First-principles data

At the optPBE-vdW level, a neutral Bi vacancy defect (site 1 of 2) in orthorhombic Bi3InTe6 in Cmc21 (40-site supercell, all Δμ = 0 relative to the elemental phases) (remark: doubtful: it includes the strain energy of another functional's geometry) shows a formation energy of 1.3 eV.
At the PET-OMat-S (machine-learned potential) level, a neutral Fe-on-Co antisite (next to 4 B, 3 Co, 5 Fe and 3 Ni) in Fe3Co4NiB4 in Cmm2 (36-atom cell, from the pure elements) shows a formation energy of -0.1 eV.
According to r2SCAN+D3(BJ)-ATM, a neutral Ge vacancy in NaGeP in P3m1 (72-atom cell, from the pure elements) has a formation energy of 2.7 eV.
At the PBEsol level, a neutral Al vacancy defect in rhombohedral Sc4Ag2ZnAl in R-3m (32-site supercell, all Δμ = 0 relative to the elemental phases) shows a formation energy of 1.9 eV.
According to PBEsol, a neutral Te self-interstitial in tetragonal Cd5STe4 in I-4m2 (30-site supercell, all Δμ = 0 relative to the elemental phases) has a formation energy of 1.8 eV.
At the PET-OMAD-S (machine-learned potential) level, neutral antisite Ta on the Nb sublattice in monoclinic Ta6Nb2CN3 in P2/m (24-site supercell, all Δμ = 0 relative to the elemental phases) shows a formation energy of 0.0 eV.
At the r²SCAN level, neutral interstitial F in orthorhombic RuWO5 in Pmma (28-site supercell, all Δμ = 0 relative to the elemental phases) shows a formation energy of -0.4 eV.
At the rMS-RPBEl level, a neutral Bi vacancy defect (site 1 of 2) in rhombohedral MnBi2GeS6 in R3 (30-site supercell, all Δμ = 0 relative to the elemental phases) (remark: not the ground state; doubtful: it includes the strain energy of another functional's geometry) shows a formation energy of 1.3 eV.
At the PBEsol level, a neutral Pd vacancy defect (site 3 of 5) in tetragonal ScPd14Au in P4/mmm (32-site supercell, all Δμ = 0 relative to the elemental phases) shows a formation energy of 1.7 eV.
At the HSE06 level, a neutral Al vacancy defect in monoclinic Sc3Zn9Al2 in C2/m (28-site supercell, all Δμ = 0 relative to the elemental phases) (remark: doubtful: it includes the strain energy of another functional's geometry) shows a formation energy of 1.4 eV.
At the r²SCAN level, a neutral N vacancy defect (site 4 of 5) in monoclinic V2W3N5 in Cm (30-site supercell, all Δμ = 0 relative to the elemental phases) shows a formation energy of 1.1 eV.
At the SevenNet-0 (machine-learned potential) level, a neutral O vacancy defect (site 3 of 6) in monoclinic ZrTiGe4O12 in C2 (36-site supercell, all Δμ = 0 relative to the elemental phases) shows a formation energy of 3.7 eV.
According to r²SCAN, a neutral W vacancy defect in cubic W3Ag in Pm-3m (32-atom supercell, W-rich conditions) has a formation energy of 2.3 eV.
At the LDA level, a neutral P vacancy defect (site 1 of 2) in monoclinic InGaPAs in P2 (24-site supercell, all Δμ = 0 relative to the elemental phases) (remark: doubtful: it includes the strain energy of another functional's geometry) shows a formation energy of 2.6 eV.
According to LDA, a neutral Al self-interstitial in orthorhombic MgPtAl in Pnma (24-site supercell, all Δμ = 0 relative to the elemental phases) (remark: doubtful: it includes the strain energy of another functional's geometry) has a formation energy of 1.5 eV.
According to PBEsol, a neutral Mg vacancy defect (site 5 of 5) in hexagonal Mg15Sb in P-6m2 (48-atom supercell, Sb-rich conditions) has a formation energy of 0.7 eV.
At the HSE06 level, neutral antisite Sc on the Zn sublattice (site 1 of 2) in rhombohedral ScZn2BiO6 in R3 (40-site supercell, all Δμ = 0 relative to the elemental phases) (remark: doubtful: it includes the strain energy of another functional's geometry) shows a formation energy of -5.5 eV.
At the HSE06 level, neutral antisite Al on the Pt sublattice in orthorhombic BaPtAl2 in Cmcm (32-site supercell, all Δμ = 0 relative to the elemental phases) (remark: doubtful: it includes the strain energy of another functional's geometry) shows a formation energy of 2.5 eV.
At the MACE-MPA-0 (machine-learned potential) level, a neutral Ag vacancy defect (site 2 of 4) in monoclinic Au4Ag7Sb in C2/m (36-site supercell, all Δμ = 0 relative to the elemental phases) shows a formation energy of 0.6 eV.
At the r2SCAN+rVV10 level, a neutral O vacancy defect (next to 2 Nb) in monoclinic Ca2Nb3O8 in C2/m (26-site supercell, all Δμ = 0 relative to the elemental phases) (remark: doubtful: a missing or small moment may come from starting with too little spin, or none) shows a formation energy of 6.2 eV.
At the r²SCAN level, a neutral Y vacancy defect in cubic Y4Si3 in I-43d (28-atom supercell, Si-rich conditions) shows a formation energy of 2.5 eV.
According to r²SCAN, a neutral Pt vacancy defect (site 1 of 4) in tetragonal Pt9Cu2Ga in P4/mmm (48-site supercell, all Δμ = 0 relative to the elemental phases) has a formation energy of 0.6 eV.
At the PET-OMAD-S (machine-learned potential) level, a neutral Cu vacancy defect in tetragonal Pd2CuIn in P4/mmm (32-site supercell, all Δμ = 0 relative to the elemental phases) shows a formation energy of 0.9 eV.
According to r²SCAN, a neutral P vacancy defect (site 2 of 5) in monoclinic Ga3Al3P5Sb in Cm (36-site supercell, all Δμ = 0 relative to the elemental phases) (remark: doubtful: it includes the strain energy of another functional's geometry) has a formation energy of 4.4 eV.